When the (010) surface of SnGeO4 [Cmmm] (13.3 Å film) is calculated with PBE, the surface energy is 0.92 J/m².
We ran r2SCAN on Ag4OF [P2/m] and found that its density is 8.873 g/cm³, its mean distance to the nearest neighbour is 2.341 Å, its mean distance from F to its 6 nearest neighbours is 2.416 Å and its mean distance from O to its 6 nearest neighbours is 2.329 Å.
When a (11-20) slab of NiPd [R-3m] (3.9 Å slab) is calculated with LDA, the surface energy is 2.38 J/m².
Experiment gives Co2P (Pnma) a formation enthalpy of -45 kcal/mol (298 K). We ran PBE on orthorhombic Co2P (remark: doubtful: it includes the strain energy of another functional's geometry) and found that its formation energy is -0.49 eV per atom.